Calculated properties

## B2 ScAg, (110) slab, 7.2 Å thick
DFT-PBEsol results
E_vac − E_F: 3.61 eV

## loellingite iron diarsenide, (010) slab, 18.0 Å thick
DFT-PBE results
E_vac − E_F: 4.91 eV

## TiTa (space group Cmmm), (010) surface, 9.3 Å film
DFT-PBE results
E_vac − E_F: 4.61 eV

## CrB-type calcium monosilicide, (001) slab, 7.7 Å thick
DFT (r2SCAN) results
E_vac − E_F: 3.53 eV

## trigonal C₂Si (space group P3m1), (112̄0) slab, 7.3 Å thick
r2SCAN+rVV10 results
E_vac − E_F: 4.90 eV

## tetragonal CrCo (space group P4/mmm), (110) slab, 8.6 Å thick
DFT-PBEsol results
remark: doubtful
E_vac − E_F: 4.70 eV

## RuIr (space group P4/mmm), (110) surface, 3.8 Å film
DFT-PBE results
E_vac − E_F: 5.26 eV

## orthorhombic ordered PdGe₀.₅Si₀.₅ (space group Pmn2₁), (100) slab, 5.2 Å thick
DFT-PBEsol results
E_vac − E_F: 4.59 eV

## Fe3CoB2 (space group Fmm2), (110) surface, 3.5 Å film
DFT (r2SCAN) results
E_vac − E_F: 4.15 eV

## TiZn, (110) film, about 9 Å thick, with Al for the outermost Zn
DFT-PBEsol results
E_vac − E_F: 4.66 eV

## monoclinic ordered RuGe₀.₅Si₀.₅ (space group P2₁), (100) slab, 4.8 Å thick
DFT (r2SCAN) results
E_vac − E_F: 4.49 eV

## delta-tungsten mononitride, (112̄0) slab, 7.1 Å thick
DFT-PBE results
E_vac − E_F: 4.48 eV
measured: WN (phase not stated): work function = 5 eV (capacitor top electrode material)

## epsilon-FeSi-type nickel monosilicide, (001) slab, 9.0 Å thick
DFT (r2SCAN) results
E_vac − E_F: 4.81 eV
measured: NiSi (Pnma): work function = 4.82 eV

## orthorhombic RuWO₅ (space group Amm2), (010) slab, 3.9 Å thick
DFT (LDA) results
E_vac − E_F: 6.00 eV

## LiZn, (111) film, about 11 Å thick, with Cd for the outermost Li
DFT (LDA) results
E_vac − E_F: 4.26 eV

## rock-salt indium nitride, (001) slab, 9.4 Å thick
RPBE results
E_vac − E_F: 4.07 eV

## WGeSi, (100)-oriented film, thickness ≈ 8 Å, Pt substituted for the outermost Ge
DFT-PBEsol results
E_vac − E_F: 4.93 eV

## zirconium nitride (ZrN), (101̄0)-oriented film, slab thickness of about 8 Å
hybrid DFT (HSE06) results
remark: doubtful: this k-mesh is coarse for a metal
E_vac − E_F: 3.45 eV

## monoclinic Ta₂NbGe₃Si₃ (space group C2), (001) slab, 20.0 Å thick
DFT-PBE results
E_vac − E_F: 4.26 eV

## monoclinic Ti₂V₂CN (space group C2/m), (100) slab, 10.2 Å thick
DFT-PBEsol results
E_vac − E_F: 3.57 eV

## tetragonal ordered Hf₀.₅Ti₀.₅C (space group P4/mmm), (110) slab, 6.7 Å thick
DFT-PBEsol results
E_vac − E_F: 4.15 eV

## monoclinic CoCu₂ (space group C2/m), (100) slab, 12.2 Å thick
DFT (r2SCAN) results
E_vac − E_F: 4.89 eV

## CaBiS₂F, Br_S defect (4-fold site) in a sheet, Br doping level: 25%
DFT (r2SCAN) results
remark: doubtful
E_vac − E_F: 5.98 eV

## TiCrN2 (space group P4/mmm), (110) surface, 4.2 Å film
DFT-PBEsol results
E_vac − E_F: 3.36 eV